{"formula": "Ge₁₃Se₃", "sg": "#51", "case": "temperature: 300", "xc": "DFT-r2SCAN", "4-phonon to total scattering rate ratio for heat-carrying modes (phonon BTE, r2SCAN, 300 K) [%]": 15.8, "phonon mean free path at which the normalized cumulative κ_L reaches 0.5 (BTE with r2SCAN, T = 300 K) [nm]": 25.3}
{"formula": "Tl₂GaAlTe₄", "sg": "#121", "xc": "r2SCAN+rVV10", "shear modulus of elasticity [GPa]": 17, "elastic modulus (E) [GPa]": 43}
{"formula": "Na2Li4Lu4O9", "sg": "C2/m", "xc": "DFT-HSE06", "calculated energy band gap [eV]": 4.72}
{"formula": "PaGe₂", "sg": "#65", "xc": "DFT-r2SCAN", "volumetric mass density [g/cm3]": 9.83, "E_hull (compound itself excluded from the hull) [meV atom⁻¹]": -38, "crystal binding energy relative to isolated atoms [eV/atom]": 5.16, "total DOS at the Fermi energy [per eV per atom]": 0.99}
{"formula": "Cd2(CN2)S", "sg": "P-4m2", "xc": "DFT-HSE06", "atomic volume [Å³ per atom]": 20.1}
{"formula": "strontium carbodiimide", "sg": "#140", "xc": "r2SCANh", "remark": "without LO-TO splitting", "top zone-centre optical mode [cm^-1]": 2043}
{"formula": "BNH", "sg": "P21/c", "xc": "r2SCAN+rVV10", "E_f [eV/atom]": -0.84}
{"formula": "SrNi₃Sb₃", "sg": "#200", "xc": "DFT-r2SCAN", "atomic volume [Å³ per atom]": 23.2}
{"formula": "Cu6Mn13Al5Te24", "sg": "C222", "xc": "r2SCAN+rVV10", "largest atomic magnetic moment [μB]": 4.32, "net magnetization [T]": 0.03, "spin polarization ratio at the Fermi energy (absolute value) [%]": 99, "FM stabilisation energy against the most favourable competing order [meV per magnetic atom]": -84}
{"formula": "Ga₂As₂H₂ICl", "sg": "#156", "xc": "HSE06+D3", "calculated energy band gap [eV]": 1.43}
{"formula": "BaTaNbO₆", "sg": "#146", "xc": "r2SCANh", "atomic volume [Å³ per atom]": 16.8}
{"formula": "MnCoSi₄", "sg": "#64", "xc": "DFT-r2SCAN", "shear modulus of elasticity [GPa]": 139, "elastic modulus (E) [GPa]": 335}